First-principles data

With PBEsol, we obtain for a free-standing 2D crystal of SnCuO$_{2}$ (strained +2.4% along both in-plane axes) an average nearest-neighbor distance ⟨d$_{NN}$⟩ of 2.032 Å, an out-of-plane distance between the outermost atoms of 1.443 Å, a shortest O nearest-neighbour distance of 1.959 Å and a maximum distance from O to its first-shell neighbors of 1.959 Å. With PBE, we obtain for TiSiC$_{2}$ (Cm) ((001)-plane biaxial strain: +2.4%, cell clamped out of plane) an average nearest-neighbor distance ⟨d$_{NN}$⟩ of 1.961 Å, a shortest C nearest-neighbour distance of 1.894 Å and a maximum distance from C to its first-shell neighbors of 2.129 Å. Calculations on BiMnO3 (R3c) (on the lattice of BiNiO3) with PBEsol yield an average nearest-neighbor distance ⟨d$_{NN}$⟩ of 2.018 Å and a mean distance d$_{avg}$ of the 6 nearest atoms from the Mn site of 1.946 Å. With r2SCAN, we obtain for SnPbSi (P3m1) (on the lattice of SnGeSi) an average nearest-neighbor distance ⟨d$_{NN}$⟩ of 2.496 Å and a mean distance d$_{avg}$ of the 4 nearest atoms from the Pb site of 2.669 Å. Calculations on AgIn$_{5}$Te$_{3}$ (P-62m) (with the lattice vectors of Na$_{5}$AgTe$_{3}$) with r2SCAN yield an average nearest-neighbor distance ⟨d$_{NN}$⟩ of 3.041 Å and a mean radius of the first coordination shell around the indium site of 3.412 Å. With PBEsol, we obtain for Pd$_{2}$Co$_{2}$SiGe (P3m1) (with the lattice vectors of Co$_{2}$Ni$_{2}$SiGe) an average nearest-neighbor distance ⟨d$_{NN}$⟩ of 2.296 Å and a mean radius of the first coordination shell around the palladium site of 2.542 Å. With LDA, we obtain for Ag$_{7}$Li (Fm-3m) ([001]–[110] shear strain: +3%) an average nearest-neighbor distance ⟨d$_{NN}$⟩ of 2.785 Å, a shortest Ag nearest-neighbour distance of 2.785 Å and a maximum distance from Ag to its first-shell neighbors of 2.844 Å. With r2SCAN, we obtain for In$_{2}$Ti$_{3}$Sr$_{3}$C$_{2}$ (P-4m2) (with the lattice vectors of Sr$_{3}$Hf$_{3}$In$_{2}$C$_{2}$) an average nearest-neighbor distance ⟨d$_{NN}$⟩ of 2.534 Å and a mean distance d$_{avg}$ of the 2 nearest atoms from the Ti site of 2.283 Å. Calculations on pre-perovskite PbTiO3 (I4/m) (+2.25% biaxial strain in the (001) plane, other dimensions held) with PBEsol yield an average nearest-neighbor distance ⟨d$_{NN}$⟩ of 1.920 Å, a shortest Ti nearest-neighbour distance of 1.777 Å and a maximum distance from Ti to its first-shell neighbors of 1.954 Å. Calculations on In$_{2}$O$_{2}$ClBr (Pmm2) ([100]–[001] shear strain: +2.25%) with PBE+D3(BJ) yield an average nearest-neighbor distance ⟨d$_{NN}$⟩ of 2.306 Å, a shortest In nearest-neighbour distance of 2.155 Å and a maximum distance from In to its first-shell neighbors of 2.271 Å. With r2SCAN, we obtain for lead zirconate titanate 50/50 (Pb$_{2}$ZrTiO$_{6}$) (R3m) ((0001)-plane biaxial strain: +1%, cell clamped out of plane) an average nearest-neighbor distance ⟨d$_{NN}$⟩ of 2.054 Å, a shortest Ti nearest-neighbour distance of 1.892 Å and a maximum distance from Ti to its first-shell neighbors of 2.113 Å. With PBE, we obtain for VTiO$_{4}$ (Pmc2$_{1}$) ((001)-plane biaxial strain: +2%, cell clamped out of plane) an average nearest-neighbor distance ⟨d$_{NN}$⟩ of 1.851 Å, a shortest O nearest-neighbour distance of 1.783 Å and a maximum distance from O to its first-shell neighbors of 2.003 Å. Calculations on a free-standing 2D crystal of Ti$_{2}$S$_{3}$Se (with the lattice vectors of Mo$_{2}$S$_{3}$Se) with PBEsol yield an average nearest-neighbor distance ⟨d$_{NN}$⟩ of 2.368 Å, an out-of-plane distance between the outermost atoms of 3.261 Å and a mean distance d$_{avg}$ of the 6 nearest atoms from the Ti site of 2.420 Å. Calculations on Ru6Ge2Si (P-6) (on the lattice of Pd6Ge2Si) with PBEsol yield an average nearest-neighbor distance ⟨d$_{NN}$⟩ of 2.418 Å and a mean radius of the first coordination shell around the ruthenium site of 2.690 Å. Calculations on Ge$_{2}$Si (Pmn2$_{1}$) (uniaxial strain ∥ [001]: -4.5%, transverse dimensions constant) with LDA yield an average nearest-neighbor distance ⟨d$_{NN}$⟩ of 2.355 Å, a shortest Ge nearest-neighbour distance of 2.345 Å and a maximum distance from Ge to its first-shell neighbors of 2.398 Å. With r2SCAN, we obtain for rutile vanadium(IV) oxide ((001)-plane biaxial strain: +1%, cell clamped out of plane) (remark: doubtful) an average nearest-neighbor distance ⟨d$_{NN}$⟩ of 1.909 Å, a shortest O nearest-neighbour distance of 1.909 Å and a maximum distance from O to its first-shell neighbors of 1.951 Å. Calculations on Ta$_{2}$TiZrSi$_{4}$ (Pmm2) (with the lattice vectors of ZrTiV$_{2}$Si$_{4}$) with r2SCAN yield an average nearest-neighbor distance ⟨d$_{NN}$⟩ of 2.522 Å and a mean radius of the first coordination shell around the tantalum site of 2.702 Å. Calculations on Sc2Au2O3Se3 (C2) (+1% uniaxial strain along [100], other dimensions held) with PBEsol yield an average nearest-neighbor distance ⟨d$_{NN}$⟩ of 2.137 Å, a shortest Sc nearest-neighbour distance of 1.947 Å and a maximum distance from Sc to its first-shell neighbors of 1.947 Å. Calculations on CsRb$_{3}$Cl$_{3}$I (Pm-3m) (uniaxial strain ∥ [110]: +2%, transverse dimensions constant) with PBE yield an average nearest-neighbor distance ⟨d$_{NN}$⟩ of 3.520 Å, a shortest Cl nearest-neighbour distance of 3.520 Å and a maximum distance from Cl to its first-shell neighbors of 3.555 Å. With LDA, we obtain for InGa2AlO6 (R3) (-2.25% uniaxial strain along [1-100], other dimensions held) an average nearest-neighbor distance ⟨d$_{NN}$⟩ of 1.902 Å, a shortest Ga nearest-neighbour distance of 1.888 Å and a maximum distance from Ga to its first-shell neighbors of 2.095 Å. Calculations on Ni$_{2}$CoMgC (P4/mmm) ([100]–[001] shear strain: +1.5%) with PBEsol yield an average nearest-neighbor distance ⟨d$_{NN}$⟩ of 2.018 Å, a shortest C nearest-neighbour distance of 1.838 Å and a maximum distance from C to its first-shell neighbors of 1.896 Å. Calculations on manganous oxide (MnO) (R-3m) (uniaxial strain ∥ [11-20]: +2%, transverse dimensions constant) with PBEsol yield an average nearest-neighbor distance ⟨d$_{NN}$⟩ of 2.184 Å, a shortest Mn nearest-neighbour distance of 2.184 Å and a maximum distance from Mn to its first-shell neighbors of 2.207 Å. With PBEsol, we obtain for NiPtCoFe$_{3}$ (P4mm) ((001)-plane biaxial strain: +1%, cell clamped out of plane) an average nearest-neighbor distance ⟨d$_{NN}$⟩ of 2.488 Å, a shortest Ni nearest-neighbour distance of 2.479 Å and a maximum distance from Ni to its first-shell neighbors of 2.667 Å. With PBE, we obtain for a free-standing 2D crystal of Mo$_{3}$S$_{4}$Se$_{2}$ an average nearest-neighbor distance ⟨d$_{NN}$⟩ of 2.439 Å, an out-of-plane distance between the outermost atoms of 3.280 Å, a lattice constant a of 5.588 Å and a mean distance d$_{avg}$ of the 6 nearest atoms from the Mo site of 2.456 Å. With LDA, we obtain for a sheet of CuC2N2Se2 an average nearest-neighbor distance ⟨d$_{NN}$⟩ of 1.439 Å, an out-of-plane distance between the outermost atoms of 3.501 Å, a b-axis length of 5.543 Å and a mean radius of the first coordination shell around the selenium site of 1.770 Å. Calculations on AuZnP3 (C2/m) (+3% uniaxial strain along [100], other dimensions held) with PBEsol yield an average nearest-neighbor distance ⟨d$_{NN}$⟩ of 2.300 Å, a shortest Au nearest-neighbour distance of 2.334 Å and a maximum distance from Au to its first-shell neighbors of 2.334 Å. Calculations on VTaBe$_{2}$C$_{2}$ (P-6m2) (with the lattice vectors of Be$_{2}$TaVB$_{2}$) with PBEsol yield an average nearest-neighbor distance ⟨d$_{NN}$⟩ of 2.025 Å and a mean distance d$_{avg}$ of the 3 nearest atoms from the C site of 1.853 Å. Calculations on Ni$_{2}$RuSi (Fm-3m) (with the lattice vectors of RuNi$_{2}$Ge) with PBE yield an average nearest-neighbor distance ⟨d$_{NN}$⟩ of 2.532 Å and a mean distance d$_{avg}$ of the 8 nearest atoms from the Si site of 2.532 Å. Calculations on YGaAs$_{2}$ (P3m1) (with the lattice vectors of GaYSb$_{2}$) with PBE yield an average nearest-neighbor distance ⟨d$_{NN}$⟩ of 2.795 Å and a mean distance d$_{avg}$ of the 4 nearest atoms from the As site of 2.868 Å. With PBEsol, we obtain for a free-standing 2D crystal of VHfSe$_{2}$Te$_{2}$ an average nearest-neighbor distance ⟨d$_{NN}$⟩ of 2.601 Å, an out-of-plane distance between the outermost atoms of 3.414 Å, a lattice constant a of 3.624 Å, a b-axis length of 6.244 Å and a mean distance d$_{avg}$ of the 6 nearest atoms from the V site of 2.627 Å. With PBE, we obtain for a free-standing 2D crystal of ScSb$_{3}$Te$_{6}$ an average nearest-neighbor distance ⟨d$_{NN}$⟩ of 2.958 Å, an out-of-plane distance between the outermost atoms of 7.341 Å, a lattice constant a of 4.260 Å, a b-axis length of 7.453 Å and a mean distance d$_{avg}$ of the 6 nearest atoms from the Sc site of 2.976 Å. Calculations on anti-Ruddlesden-Popper Sr4Sb2O (I4/mmm) (on the lattice of Sr4Bi2O) with r2SCAN yield an average nearest-neighbor distance ⟨d$_{NN}$⟩ of 2.896 Å and a mean distance d$_{avg}$ of the 9 nearest atoms from the Sb site of 3.527 Å.